r²SCAN-D4//ωB97X-D3(BJ) run on gas-phase dissociation Ta(NtBu)(NH2)2 → Ta(NH2)2 + NtBu (remark: not checked against measurements) finished: D_0 = 6.02 eV
PBEsol run on gadolinium and tantalum co-doped tetragonal-phase HfO2 (P42/nmc), at 6.25% and 6.25% of cation sites, respectively, no applied stress, one SQS realization with cell contents Hf28Gd2Ta2O64 (remark: the same calculation in r2SCAN+rVV10 missed its lab check; the tetragonal cell is distorted, and is tetragonal only on average) finished: E − E_Pca2_1 = 49.8 meV per formula unit
r²SCAN+rVV10 run on isolated slab with 2 metal-atom layers built from bulk P21/c ZrO2 in the (-111) orientation, adsorbate density 4 H2O/44 Å² on each face (remark: not checked against measurements) finished: surface stress along the 6.76 Å cell edge (tensile positive) = 1.39 N/m, transverse surface stress (90° to the 6.76 Å cell axis, tensile > 0) = 1.48 N/m, shear surface stress abs(f12) (axis 1 along the 6.76 Å lattice vector) = 0.16 N/m
r²SCAN+rVV10 run on Pt(111) + 15.0 Cl/nm² (adsorbed on the bare surface), 0.80 nm^2 surface supercell (remark: a rebuilt layer, which a real surface needn't reach; from a provisional projection; r2SCAN+rVV10's magnetism here may be an artefact) finished: mean ICOHP in the starting surface of the platinum–platinum back bonds that remain intact, surface Pt subsequently bonded to 1 added Cl = -1.07 eV, avg. ICOHP (Pt–Pt back bonds, intact), after modification, surface Pt bound to 1 added Cl = -1.06 eV
harmonic transition-state theory on RPBE//rev-vdW-DF2 run on dissociation of adsorbed Hf(NH)Br2 into adsorbed Hf(NH)Br and Br on the Hf/N-terminated HfN(100) surface (remark: the program warned about an electronic state) finished: log₁₀ of the forward rate constant kf (s⁻¹) at 200 °C = 8.1, log₁₀ of the forward rate constant kf (s⁻¹) at 300 °C = 8.8, log₁₀ of the forward rate constant kf (s⁻¹) at 400 °C = 9.4, log10 kb (s⁻¹ per site, unit coverages) at 300 °C = 6.7
HSE06 ΔSCF on r²SCAN+rVV10 geometries run on bare a-InGaZnO4 surface, surface In atom (bonded to 6 O; 3.7 Å below the adsorbate-free surface's top heavy atom) beside reacted InEt3 (split into C4H10In (on O) and C2H5 (on In)), adsorbate coverage of 0.86 per nm² (remark: its lab check passed, but had no case like this; one small patch, and a learned potential made the glass; other products may be lower) finished: EB(In 3d5/2) − EB(substrate In 3d5/2) = 0.08 eV
r²SCAN+rVV10//rev-vdW-DF2 run on dissociation of adsorbed ZnCl into adsorbed Zn and Cl on Rh(111) (remark: the same calculation in rev-vdW-DF2 missed its lab check; the slab's lower magnetic state isn't used) finished: activation barrier relative to the adsorbed reactant = 0.19 eV
HSE06 run on monoclinic hafnium oxide (P21/c), F interstitial next to a H interstitial, charge +1, spin 1/2, about C1 symmetry, nucleus: H with 1 O at 0.97 Å and 1 Hf at 2.41 Å, part of the defect, 4.39 Å from the atom with the most spin finished: eigenvalue of A(¹H) closest to zero = -0.61 MHz, middle principal ¹H HFC value by magnitude = -0.77 MHz, ¹H principal hyperfine coupling constant (largest in magnitude) = 1.80 MHz